Computed values

BaAu$_{2}$P$_{4}$ (Fddd) by r²SCAN => field gradient Vzz (Au) -74.0 ×10²¹ V/m², field gradient's asymmetry (Au) 0.01
NbCuAuZn (P4mm) by r²SCAN => field gradient Vzz (Au) -7.07 ×10²¹ V/m², field gradient's asymmetry (Au) 0.00, quadrupole coupling size (Au) 93.6 MHz, highest NQR line (Au) 46.8 MHz
Ca$_{8}$IrIn$_{2}$ (C2/m) by r²SCAN => field gradient Vzz (Ir) -12.5 ×10²¹ V/m², field gradient's asymmetry (Ir) 0.72, quadrupole coupling size (Ir) 247 MHz, highest NQR line (Ir) 134 MHz
CeOsSi (P4/nmm) by r²SCAN => field gradient Vzz (Os) 10.1 ×10²¹ V/m², field gradient's asymmetry (Os) 0.00, quadrupole coupling size (Os) 210 MHz, highest NQR line (Os) 105 MHz, field gradient Vzz (Si) -0.18 ×10²¹ V/m²
Ti$_{3}$Au$_{4}$In (P4/mmm) by r²SCAN => field gradient Vzz (Au) 6.18 ×10²¹ V/m², field gradient's asymmetry (Au) 0.59, quadrupole coupling size (Au) 81.7 MHz, highest NQR line (Au) 43.2 MHz
PdPtAgAu (R3m) by r²SCAN => field gradient Vzz (Au) 6.07 ×10²¹ V/m², field gradient's asymmetry (Au) 0.00, quadrupole coupling size (Au) 80.3 MHz, highest NQR line (Au) 40.1 MHz
Mg$_{4}$Au$_{2}$Zn (R$\bar{3}$m) by r²SCAN => field gradient Vzz (Au) -0.54 ×10²¹ V/m², field gradient's asymmetry (Au) 0.00, quadrupole coupling size (Au) 7.19 MHz, highest NQR line (Au) 3.60 MHz
MnNi2Ir (I-4m2) by r²SCAN => field gradient Vzz (Ir) 0.51 ×10²¹ V/m², field gradient's asymmetry (Ir) 0.00
La5Au2N2 (Ima2) by r²SCAN+rVV10 => field gradient Vzz (Au) 17.8 ×10²¹ V/m², field gradient's asymmetry (Au) 0.77, quadrupole coupling size (Au) 236 MHz, highest NQR line (Au) 129 MHz
CaLaAuSe$_{3}$ (P2$_{1}$/m) by r²SCAN+rVV10 => field gradient Vzz (Au) 23.1 ×10²¹ V/m², field gradient's asymmetry (Au) 0.14, quadrupole coupling size (Au) 306 MHz, highest NQR line (Au) 153 MHz
Ca2Ir2In (C2/c) by r²SCAN => field gradient Vzz (Ir) -16.0 ×10²¹ V/m², field gradient's asymmetry (Ir) 0.52
Ca$_{8}$Rh$_{2}$Ir (Cm) by r²SCAN => field gradient Vzz (Ir) -5.71 ×10²¹ V/m², field gradient's asymmetry (Ir) 0.90, quadrupole coupling size (Ir) 113 MHz, highest NQR line (Ir) 63.4 MHz
Hg2PuCl8 (P-1) by r²SCAN+rVV10 => field gradient Vzz (Hg) -35.3 ×10²¹ V/m², field gradient's asymmetry (Hg) 0.36, quadrupole coupling size (Hg) 330 MHz, highest NQR line (Hg) 169 MHz
CaIrAl$_{2}$ (Pnma) by r²SCAN => field gradient Vzz (Ir) 16.7 ×10²¹ V/m², field gradient's asymmetry (Ir) 0.42
Hf$_{3}$IrGa$_{3}$ (Cmcm) by r²SCAN => field gradient Vzz (Ir) -12.3 ×10²¹ V/m², field gradient's asymmetry (Ir) 0.11, quadrupole coupling size (Ir) 244 MHz, highest NQR line (Ir) 122 MHz
LaPdAuSn$_{2}$ (I$\bar{4}$m2) by r²SCAN => field gradient Vzz (La) -0.22 ×10²¹ V/m², quadrupole coupling size (La) 1.12 MHz, highest NQR line (La) 0.239 MHz
Tm$_{3}$Ir$_{4}$Ge$_{13}$ (Pm$\bar{3}$n) by r²SCAN => field gradient Vzz (Ir) 4.36 ×10²¹ V/m², field gradient's asymmetry (Ir) 0.00, quadrupole coupling size (Ir) 85.9 MHz, highest NQR line (Ir) 43.0 MHz
Rb$_{3}$AuBrCl (P2$_{1}$/m) by r²SCAN+rVV10 => field gradient Vzz (Au) 2.69 ×10²¹ V/m², field gradient's asymmetry (Au) 0.34, quadrupole coupling size (Au) 35.6 MHz, highest NQR line (Au) 18.1 MHz
Sr3Pt2Bi4 (C2/m) by r²SCAN+rVV10 => field gradient Vzz (Pt) 18.7 ×10²¹ V/m², field gradient's asymmetry (Pt) 0.48
Sc$_{2}$NiOs$_{3}$ (R$\bar{3}$m) by r²SCAN => field gradient Vzz (Os) -18.7 ×10²¹ V/m², field gradient's asymmetry (Os) 0.79, quadrupole coupling size (Os) 390 MHz, highest NQR line (Os) 214 MHz
HfTi$_{2}$IrAu$_{2}$Al$_{3}$ (Amm2) by r²SCAN => field gradient Vzz (Au) -9.26 ×10²¹ V/m², field gradient's asymmetry (Au) 0.84, quadrupole coupling size (Au) 122 MHz, highest NQR line (Au) 68.1 MHz
Zr$_{4}$Rh$_{3}$Pt (Pm) by r²SCAN => field gradient Vzz (Pt) 16.1 ×10²¹ V/m², field gradient's asymmetry (Pt) 0.73
La$_{4}$Fe$_{3}$IrSi$_{4}$ (P$\bar{4}$m2) by r²SCAN => field gradient Vzz (Ir) 1.92 ×10²¹ V/m², field gradient's asymmetry (Ir) 0.77, quadrupole coupling size (Ir) 37.8 MHz, highest NQR line (Ir) 20.7 MHz
Nd$_{3}$Os$_{4}$Ge$_{13}$ (Pm$\bar{3}$n) by r²SCAN => field gradient Vzz (Os) 5.51 ×10²¹ V/m², field gradient's asymmetry (Os) 0.00, quadrupole coupling size (Os) 115 MHz, highest NQR line (Os) 57.3 MHz
RhPtAu$_{2}$ (P4mm) by r²SCAN => field gradient Vzz (Pt) -2.39 ×10²¹ V/m², field gradient's asymmetry (Pt) 0.00
Ag$_{3}$MnBr$_{2}$Cl$_{6}$ (P$\bar{1}$) by r²SCAN+U+rVV10 => field gradient Vzz (Mn) -1.05 ×10²¹ V/m², field gradient's asymmetry (Mn) 0.54, quadrupole coupling size (Mn) 8.37 MHz, highest NQR line (Mn) 2.39 MHz, field gradient Vzz (Br) 36.8 ×10²¹ V/m², field gradient's asymmetry (Br) 0.78
Ni$_{3}$Pt$_{2}$Au (P4/mmm) by r²SCAN => field gradient Vzz (Pt) 4.62 ×10²¹ V/m², field gradient's asymmetry (Pt) 0.00, field gradient Vzz (Au) 6.63 ×10²¹ V/m², field gradient's asymmetry (Au) 0.00, quadrupole coupling size (Au) 87.7 MHz, highest NQR line (Au) 43.8 MHz
ordered Y$_{2}$In$_{0.5}$Ga$_{0.5}$ (P2$_{1}$/m) by r²SCAN => field gradient Vzz (In) -7.35 ×10²¹ V/m², field gradient's asymmetry (In) 0.57, quadrupole coupling size (In) 137 MHz, highest NQR line (In) 22.3 MHz, field gradient Vzz (Ga) 5.28 ×10²¹ V/m², field gradient's asymmetry (Ga) 0.98
Mg$_{16}$PtZn$_{12}$ (Cm) by r²SCAN => field gradient Vzz (Pt) 13.5 ×10²¹ V/m², field gradient's asymmetry (Pt) 0.53
ScPtGa (Pnma) by r²SCAN => field gradient Vzz (Pt) 34.2 ×10²¹ V/m², field gradient's asymmetry (Pt) 0.23
Tl$_{3}$OsF$_{8}$ (P6$_{3}$mc) by r²SCAN => field gradient Vzz (Os) 3.72 ×10²¹ V/m², field gradient's asymmetry (Os) 0.00, quadrupole coupling size (Os) 77.5 MHz, highest NQR line (Os) 38.7 MHz
HgAt$_{3}$ (C2) by r²SCAN+rVV10 => field gradient Vzz (Hg) 9.44 ×10²¹ V/m², field gradient's asymmetry (Hg) 0.58, quadrupole coupling size (Hg) 88.3 MHz, highest NQR line (Hg) 46.6 MHz